Formula, Space group, Theory, C44 [GPa], Voigt-Reuss-Hill Poisson ratio ν_VRH, Longitudinal sound velocity v_l (polycrystalline) [km/s], Transverse elastic wave velocity in the polycrystal [km/s], Debye temperature from elastic wave velocities [K]
tetragonal Hf5Zn intermetallic, "P4/mmm, tetragonal", MACE-MPA-0 (machine-learned potential), 68.81, 0.340, 3.634, 1.789, 217.0